Computed values

Compound & Space group & System & Method & Remark & Result \\
\hline
delafossite AgAlO2 & R-3m & - & DFT (LDA) & - & formation energy -2.3 eV per atom \\
In$_{2}$GaAlN$_{4}$ & P3m1, #156 & P3m1 site ordering, fraction of unlike pairs = 10% & DFT-PBEsol & - & energy relative to the P3m1 order with 20% unlike pairs -4.125 meV/atom \\
WRuCo$_{6}$ & P$\bar{6}$m2, #187 & - & DFT-PBE & - & volume 11 Å³ per atom \\
BaCa$_{2}$PbSe & P4/mmm, #123 & - & DFT-PBE & - & lowest optical phonon at the zone centre (negative if imaginary) -68.91 cm⁻¹ \\
ordered Na$_{0.25}$Li$_{0.75}$H & Pmmm, #47 & ε$_{biax}$ = -1.5% in the (100) plane & DFT-PBEsol & - & hole mass (harmonic mean over directions) 0.611 m_e; energy relative to the unstrained cell 1.816 meV/atom; mean in-plane stress, positive in tension -1.427 GPa \\
Ta$_{5}$NbN$_{6}$ & R3, #146 & pressurized to 3 GPa & DFT-PBEsol & - & lattice constant a 5.392 Å; lattice constant c 18.11 Å; density 11.82 g/cm³; mean distance to the nearest neighbour 1.964 Å; shortest distance from N to its first shell of neighbours 1.961 Å; longest distance from N to its first shell of neighbours 2.109 Å \\
RhPtO4 & Pmmm & -2.4% biaxial strain in the (001) plane & optB88-vdW & - & density of states within about 0.4 eV of the Fermi level 0.518 states/eV per atom \\
RbCdF$_{3}$ & Pm$\bar{3}$m, #221 & -2.25% (110) biaxial strain, out-of-plane dimension fixed & DFT-PBE & doubtful & hole mass (harmonic mean over directions) 0.973 m_e \\
Nb$_{2}$CN & P3m1, #156 & - & PET-OMat-S (machine-learned potential) & - & volume 14 Å³ per atom \\
ordered Sn$_{0.5}$Ge$_{0.5}$O$_{2}$ & Cmmm, #65 & cell parameters taken from TiGeO$_{4}$ & DFT-PBEsol & without LO-TO splitting & highest zone-center phonon 877 cm⁻¹ \\
ordered Sc$_{0.75}$In$_{0.25}$N & R$\bar{3}$m, #166 & uniaxial strain ε = +0.8% along [0001] & PET-OMat-S (machine-learned potential) & - & energy relative to the unstrained cell 0.772 meV/atom; uniaxial stress, positive in tension 2.628 GPa \\
Li$_{2}$ZnSnS$_{4}$ & I$\bar{4}$, #82 & - & DFT-PBE & - & hole mass (harmonic mean over directions) 0.609 m_e \\